First-principles data

Crystal  Symmetry  Case  Functional  Theoretical band gap [eV]
Ba4Hf3Se10  I4/mmm  -  HSE06  0.94
CdI2-type SiS2  P-3m1  at 2 GPa  M06-2X  4.38
Y₃Sc₃Al₂N₈  R3m, No. 160  [1-100] axis strained by +1.5%, remaining dimensions unchanged  HSE06  1.08
FeAlO₄  I4₁md, No. 109  -  PBEsol+DMFT  1.02
ordered Mg₀.₂₅Cd₀.₂₅Hg₀.₅Se  Pmm2, No. 25  -  HSE06  1.07
ordered Mo₀.₂₅W₀.₇₅Te₂  Cc, No. 9  -  HSE12s  0.00
Ti₄Co₃IrBi₄  P-43m, No. 215  -  GW (G₀W₀@HSE06)  1.21
BaVNiP₂  I-4m2, No. 119  (001)-plane biaxial strain: -1%  SCAN  0.00
Nb₅Ru  P4/mmm, No. 123  (001)-plane biaxial strain: -2%  r2SCAN  0.00
FeCu₂Au  R-3m, No. 166  -  r2SCAN  0.00
Ge3Sn2S2Te3  R3m  -  B1WC  0.63
Rn  Im-3m, No. 229  -  HSE06+D3  6.07
CdSn2Se2Te  Fmm2  on the lattice of GeSn2Se2Te  LDA  0.00
Ga₇N₂As₃Sb₂  R3m, No. 160  1 GPa  PBEsol  0.00
ordered TiS₁.₂₅Se₀.₅Te₀.₂₅  P3m1, No. 156  in the unit cell of Mo₄S₅Se₂Te  PBEsol+DMFT  0.00
LaAuS₂  Pnnm, No. 58  -  PBEsol  1.39